Computed values

At the DFT (r2SCAN) level, LiTl(NO3)2 in C2/c shows a calculated band gap of 3.56 eV.
According to GW (G₀W₀@r2SCAN), BaBi2O4 in C2/m has a calculated band gap of 4.19 eV.
According to hybrid DFT (HSE06), cesium manganese bromide (Cs3Mn2Br7) in I4/mmm has a calculated band gap of 4.41 eV.
According to hybrid DFT (HSE06), B2CsHO9P2 in P21/c has a calculated band gap of 7.90 eV.
According to hybrid DFT (HSE06), francium rubidium gold antimonide (FrRb2Au3Sb2) in R-3m has a calculated band gap of 1.47 eV.
According to DFT (r2SCAN), sodium copper gold arsenide (Na4CuAuAs2) in C2/m has a calculated band gap of 0.72 eV.
According to r2SCAN+rVV10, intermetallic La2YBi3 in Immm has a calculated band gap of 0.00 eV.
According to hybrid DFT (HSE06), thallium protactinium chloride (TlPaCl6) in R-3 has a calculated band gap of 3.64 eV.
According to hybrid DFT (HSE06), Ba2O8Si2V in P4bm has a calculated band gap of 4.13 eV.
According to hybrid DFT (HSE06), GeNpO5Tl in C2/c has a calculated band gap of 2.56 eV.
At the hybrid DFT (HSE06) level, BaBOF3 in P21/c shows a calculated band gap of 9.14 eV.
According to hybrid DFT (HSE06), strontium magnesium iron oxide (SrMg30FeO32) in P4/mmm has a calculated band gap of 3.55 eV.
At the hybrid DFT (HSE06) level, RbTcF8 in P4/nmm shows a calculated band gap of 2.58 eV.
According to hybrid DFT (HSE06), sodium manganese palladium oxide (Na2MnPd2O6) in C2/m has a calculated band gap of 1.07 eV.
According to DFT (r2SCAN), CO3Sn in Pnma has a calculated band gap of 2.99 eV.
At the DFT (r2SCAN) level, intermetallic MgCu4ZnAl2 in P4/mmm shows a calculated band gap of 0.00 eV.
According to DFT (r2SCAN), Ta3RuPt2 in Pmma has a calculated band gap of 0.00 eV.
According to r2SCAN+rVV10, C16H10N4O5 in C2/c has a calculated band gap of 2.67 eV.
At the hybrid DFT (HSE06) level, K3O8S2Tl in P-3m1 shows a calculated band gap of 5.30 eV.
According to hybrid DFT (HSE06), intermetallic FeIr2Pt in C2/m has a calculated band gap of 0.00 eV.
According to hybrid DFT (HSE06), Cl2O8Se2Sr2 in C2/m has a calculated band gap of 4.10 eV.
According to DFT (r2SCAN), intermetallic Sc2CuIn in Fm-3m has a calculated band gap of 0.00 eV.
At the hybrid DFT (HSE06) level, rubidium palladium uranium sulfide (Rb2Pd2US4) in C2/m shows a calculated band gap of 0.08 eV.
At the hybrid DFT (HSE06) level, zirconium niobium sulfide (ZrNb4S8) in P63/mmc shows a calculated band gap of 0.23 eV.